Simulation summary

crystal	system	theory	remark	result
isolated Na⁰–Hg⁰ atom pair	lowest-energy spin-unrestricted solution found	scalar-relativistic r2SCAN	-	net number of unpaired spins (2 Å apart) 1; net number of unpaired spins (2.2 Å apart) 1; net number of unpaired spins (2.4 Å apart) 1; net number of unpaired spins (2.6 Å apart) 1; net number of unpaired spins (2.8 Å apart) 1; net number of unpaired spins (3 Å apart) 1
an isolated pair of neutral Zn and Bi atoms	lowest electronic state found, spin-unrestricted	scalar-relativistic r2SCAN	spin-contaminated, so the true ground state's may differ	net number of unpaired spins (0.4 Å apart) 1
homonuclear pair of neutral gold atoms in isolation	lowest-energy spin-unrestricted solution found	scalar-relativistic r2SCAN	-	net number of unpaired spins (2 Å apart) 0.00; net number of unpaired spins (2.2 Å apart) 0.00; net number of unpaired spins (2.4 Å apart) 0.00
isolated N⁰–Rb⁰ atom pair	lowest-energy spin-unrestricted solution found	scalar-relativistic LDA	unlike r2SCAN's	net number of unpaired spins (1.8 Å apart) 0.00
isolated H⁰–V⁰ atom pair	lowest-energy spin-unrestricted solution found	scalar-relativistic ωB97M-V	unlike r2SCAN's	net number of unpaired spins (0.45 Å apart) 2; net number of unpaired spins (0.5 Å apart) 2; net number of unpaired spins (0.6 Å apart) 2; net number of unpaired spins (0.7 Å apart) 2; net number of unpaired spins (0.8 Å apart) 2
isolated K⁰–Cd⁰ atom pair	lowest-energy spin-unrestricted solution found	scalar-relativistic r2SCAN	-	net number of unpaired spins (0.25 Å apart) 1; net number of unpaired spins (0.3 Å apart) 1; net number of unpaired spins (0.35 Å apart) 1; net number of unpaired spins (0.4 Å apart) 1; net number of unpaired spins (0.45 Å apart) 1; net number of unpaired spins (0.5 Å apart) 3
isolated S⁰–Cr⁰ atom pair	lowest-energy spin-unrestricted solution found	scalar-relativistic CCSD(T)	unlike r2SCAN's	net number of unpaired spins (0.4 Å apart) 0.00; net number of unpaired spins (0.8 Å apart) 2; net number of unpaired spins (0.9 Å apart) 0.00; net number of unpaired spins (1 Å apart) 4; net number of unpaired spins (1.2 Å apart) 2; net number of unpaired spins (1.4 Å apart) 2
isolated As⁰–Sb⁰ atom pair	lowest-energy spin-unrestricted solution found	scalar-relativistic PBE0	unlike r2SCAN's	net number of unpaired spins (0.5 Å apart) 2
isolated K⁰–Rh⁰ atom pair	lowest-energy spin-unrestricted solution found	scalar-relativistic MP2	unlike r2SCAN's	net number of unpaired spins (0.4 Å apart) 0.00
isolated Al⁰–Sr⁰ atom pair	lowest-energy spin-unrestricted solution found	scalar-relativistic r2SCAN	-	net number of unpaired spins (1.1 Å apart) 3; net number of unpaired spins (1.2 Å apart) 1; net number of unpaired spins (1.3 Å apart) 1; net number of unpaired spins (1.4 Å apart) 1; net number of unpaired spins (1.5 Å apart) 1; net number of unpaired spins (1.6 Å apart) 1
isolated Zn⁰–Sb⁰ atom pair	lowest-energy spin-unrestricted solution found	scalar-relativistic r2SCAN	-	net number of unpaired spins (0.3 Å apart) 1; net number of unpaired spins (0.4 Å apart) 1; net number of unpaired spins (0.45 Å apart) 1; net number of unpaired spins (0.5 Å apart) 1; net number of unpaired spins (0.6 Å apart) 1; net number of unpaired spins (0.7 Å apart) 1
isolated S⁰–Bi⁰ atom pair	lowest-energy spin-unrestricted solution found	scalar-relativistic r2SCAN	-	net number of unpaired spins (2.2 Å apart) 1
isolated Be⁰–K⁰ atom pair	lowest-energy spin-unrestricted solution found	scalar-relativistic r2SCAN	-	net number of unpaired spins (2.2 Å apart) 1; net number of unpaired spins (2.4 Å apart) 1; net number of unpaired spins (2.6 Å apart) 1; net number of unpaired spins (2.8 Å apart) 1; net number of unpaired spins (3 Å apart) 1
isolated In⁰–W⁰ atom pair	lowest-energy spin-unrestricted solution found	scalar-relativistic r2SCAN	-	net number of unpaired spins (1.8 Å apart) 3; net number of unpaired spins (2 Å apart) 5; net number of unpaired spins (2.4 Å apart) 5; net number of unpaired spins (2.6 Å apart) 5
isolated Be⁰–In⁰ atom pair	lowest-energy spin-unrestricted solution found	scalar-relativistic r2SCAN	spin-contaminated, so the true ground state's may differ	net number of unpaired spins (2 Å apart) 1
isolated Co⁰–Sn⁰ atom pair	lowest-energy spin-unrestricted solution found	scalar-relativistic r2SCAN	spin-contaminated, so the true ground state's may differ	net number of unpaired spins (1.3 Å apart) 1; net number of unpaired spins (1.8 Å apart) 1; net number of unpaired spins (2 Å apart) 1; net number of unpaired spins (2.2 Å apart) 1
isolated Ti⁰–Hg⁰ atom pair	lowest-energy spin-unrestricted solution found	scalar-relativistic r2SCAN	-	net number of unpaired spins (1.3 Å apart) 4; net number of unpaired spins (1.4 Å apart) 4; net number of unpaired spins (1.5 Å apart) 4; net number of unpaired spins (1.6 Å apart) 4; net number of unpaired spins (1.8 Å apart) 4; net number of unpaired spins (2 Å apart) 4
isolated As⁰–Mo⁰ atom pair	lowest-energy spin-unrestricted solution found	scalar-relativistic ωB97M-V	unlike r2SCAN's	net number of unpaired spins (1.3 Å apart) 1
isolated Zn⁰–Lu⁰ atom pair	lowest-energy spin-unrestricted solution found	scalar-relativistic r2SCAN	-	net number of unpaired spins (0.35 Å apart) 3; net number of unpaired spins (0.4 Å apart) 3; net number of unpaired spins (0.45 Å apart) 3; net number of unpaired spins (0.5 Å apart) 3; net number of unpaired spins (0.6 Å apart) 5; net number of unpaired spins (0.7 Å apart) 5
isolated Fe⁰–Hf⁰ atom pair	lowest-energy spin-unrestricted solution found	scalar-relativistic CCSD(T)	unlike r2SCAN's	net number of unpaired spins (0.3 Å apart) 2
isolated B⁰–C⁰ atom pair	lowest-energy spin-unrestricted solution found	scalar-relativistic r2SCAN	-	net number of unpaired spins (0.6 Å apart) 1; net number of unpaired spins (0.7 Å apart) 1; net number of unpaired spins (0.8 Å apart) 1; net number of unpaired spins (0.9 Å apart) 1; net number of unpaired spins (1 Å apart) 3; net number of unpaired spins (1.1 Å apart) 3
isolated Cr⁰–Ga⁰ atom pair	lowest-energy spin-unrestricted solution found	scalar-relativistic r2SCAN	spin-contaminated, so the true ground state's may differ	net number of unpaired spins (2.2 Å apart) 5
isolated F⁰–Al⁰ atom pair	lowest-energy spin-unrestricted solution found	scalar-relativistic r2SCAN	-	net number of unpaired spins (0.125 Å apart) 2; net number of unpaired spins (0.15 Å apart) 2; net number of unpaired spins (0.2 Å apart) 2; net number of unpaired spins (0.25 Å apart) 2; net number of unpaired spins (0.3 Å apart) 2; net number of unpaired spins (0.35 Å apart) 2
an isolated pair of neutral Cr and Ba atoms	lowest electronic state found, spin-unrestricted	scalar-relativistic Hartree-Fock	unlike r2SCAN's	net number of unpaired spins (1.3 Å apart) 2; net number of unpaired spins (1.4 Å apart) 4; net number of unpaired spins (1.5 Å apart) 4; net number of unpaired spins (1.6 Å apart) 4; net number of unpaired spins (1.8 Å apart) 4; net number of unpaired spins (2 Å apart) 6
isolated Sr⁰–Pb⁰ atom pair	lowest-energy spin-unrestricted solution found	scalar-relativistic r2SCAN	spin-contaminated, so the true ground state's may differ	net number of unpaired spins (0.5 Å apart) 4; net number of unpaired spins (2.4 Å apart) 2; net number of unpaired spins (2.6 Å apart) 2; net number of unpaired spins (2.8 Å apart) 2
an isolated pair of neutral Zn and Ta atoms	lowest electronic state found, spin-unrestricted	scalar-relativistic r2SCAN	-	net number of unpaired spins (2.4 Å apart) 5; net number of unpaired spins (2.6 Å apart) 5
an isolated pair of neutral Tc and Au atoms	lowest electronic state found, spin-unrestricted	scalar-relativistic Hartree-Fock	unlike r2SCAN's	net number of unpaired spins (0.45 Å apart) 2; net number of unpaired spins (0.6 Å apart) 4; net number of unpaired spins (0.7 Å apart) 4; net number of unpaired spins (0.9 Å apart) 4; net number of unpaired spins (1.8 Å apart) 6
isolated Rh⁰–Tl⁰ atom pair	lowest-energy spin-unrestricted solution found	scalar-relativistic r2SCAN	-	net number of unpaired spins (1.8 Å apart) 0.00; net number of unpaired spins (2.2 Å apart) 2; net number of unpaired spins (2.4 Å apart) 2
an isolated pair of neutral He and Ru atoms	lowest electronic state found, spin-unrestricted	scalar-relativistic ωB97M-V	unlike r2SCAN's	net number of unpaired spins (0.125 Å apart) 0.00; net number of unpaired spins (0.15 Å apart) 0.00; net number of unpaired spins (0.25 Å apart) 0.00; net number of unpaired spins (1.8 Å apart) 2
homonuclear pair of neutral lithium atoms in isolation	lowest-energy spin-unrestricted solution found	scalar-relativistic MP2	unlike r2SCAN's	net number of unpaired spins (0.5 Å apart) 0.00; net number of unpaired spins (0.6 Å apart) 0.00
isolated Fe⁰–As⁰ atom pair	lowest-energy spin-unrestricted solution found	scalar-relativistic r2SCAN	-	net number of unpaired spins (0.6 Å apart) 1; net number of unpaired spins (0.7 Å apart) 3; net number of unpaired spins (0.8 Å apart) 3; net number of unpaired spins (0.9 Å apart) 3; net number of unpaired spins (1 Å apart) 3; net number of unpaired spins (1.1 Å apart) 1
isolated Be⁰–Se⁰ atom pair	lowest-energy spin-unrestricted solution found	scalar-relativistic r2SCAN	-	net number of unpaired spins (0.9 Å apart) 0.00; net number of unpaired spins (1 Å apart) 0.00; net number of unpaired spins (1.1 Å apart) 0.00; net number of unpaired spins (1.2 Å apart) 0.00; net number of unpaired spins (1.3 Å apart) 0.00; net number of unpaired spins (1.4 Å apart) 0.00